DFT-HSE06 run on Cu16Mg7TiSn8Te32 (I-42m) finished: theoretical energy band gap = 0.85 eV
DFT-HSE06 run on LuTa3O9 (P21/m) finished: theoretical energy band gap = 4.12 eV
r2SCAN+rVV10 run on FeRhSb6 (C2/m) finished: theoretical energy band gap = 0.00 eV
DFT-HSE06 run on Bi2GeO5 (Cmc21) finished: theoretical energy band gap = 3.71 eV; vs experiment: Bi2GeO5 (orthorhombic, Cmc21): optical gap 3.35 eV (powder, nanostructure, from absorption edge near 370 nm, nanosheet microflowers, UV-vis diffuse reflectance)
DFT-HSE06 run on Mg3ZnO4 (R-3m) finished: theoretical energy band gap = 5.22 eV
MS2 run on MgCu5 (R32) finished: theoretical energy band gap = 0.00 eV
DFT-HSE06 run on InGa3Sb4 (P-43m) finished: theoretical energy band gap = 0.53 eV; vs experiment: Ga0.75In0.25Sb (alloy, F-43m): band gap 0.5 eV (polycrystal, 300 K, electrical and optical)
DFT-HSE06 run on Sc2TeO6 (P321) finished: theoretical energy band gap = 4.96 eV
HSE06 with spin-orbit coupling run on YAgTe2 (R-3m) finished: theoretical energy band gap = 1.24 eV
DFT-HSE06 run on Zr3In2N (P4132) finished: theoretical energy band gap = 0.00 eV
DFT-HSE06 run on AlSbO4 (Cmmm) finished: theoretical energy band gap = 3.94 eV
DFT-HSE06 run on Ca4Sb2Te (I-42d) finished: theoretical energy band gap = 1.89 eV
DFT-r2SCAN run on Mn2Fe21B6 (Fm-3m) finished: theoretical energy band gap = 0.00 eV
DFT-HSE06 run on Fe(CH6N4S)2(SCN)2 (P-1) finished: theoretical energy band gap = 3.90 eV
r2SCAN+U run on FeSiO3 (C2/c) finished: theoretical energy band gap = 2.60 eV
DFT-HSE06 run on Ag2HgSnTe2Se2 (C2) finished: theoretical energy band gap = 0.52 eV